Calculated properties

formula & symmetry & system & method & remark & transition level above valence band (+2/+1) [eV] & transition level below conduction band (+2/+1) [eV] & transition level above valence band (+1/0) [eV] & transition level below conduction band (+1/0) [eV] & transition level above valence band (0/-1) [eV] & transition level below conduction band (0/-1) [eV] \\
\hline
GaAl$_{7}$N$_{8}$ & Cm, No. 8 & $\mathrm{Ir_{Ga}}$, chemically ordered alloy & HSE06 & spin-orbit coupling matters here, and is left out; less sure for a partly filled d or f shell; the host's gap may be too narrow & 1.53 & 3.69 & 2.22 & 3.01 & 3.10 & 2.12 \\